Simulation summary

At the r2SCAN shifted to the HSE06 gap level, UCa2Li3Se6 (C2/m) shows a calculated energy difference ΔE (absorption onset minus band gap) of 0.27 eV, a photon energy hν at the 10 per micron onset of direct absorption of 2.77 eV, a direct absorption coefficient at 589 nm of 0.00 per μm and an ideal PCE at 0.5 μm absorber thickness (direct transitions only) of 10.4 %.

According to r2SCAN, InAg5Ca6 (Cmmm) has a number of electrons in occupied 4d states per Ag atom of 9.9, an occupied Ag 4d band center relative to the Fermi level of -4.92 eV, a number of electrons in occupied 5s states per In atom of 1.7, an occupied In 5s band center relative to the Fermi level of -5.30 eV, a number of electrons in occupied 5p states per In atom of 3.5 and an occupied In 5p band center relative to the Fermi level of -1.29 eV.